formula & symmetry & case & functional & valence band maximum below the vacuum level [eV] \\
\hline
(11-20)-oriented CsAcS2 surface & #160 & 6.6 Å thick layer & HSE06 hybrid DFT & 4.3 \\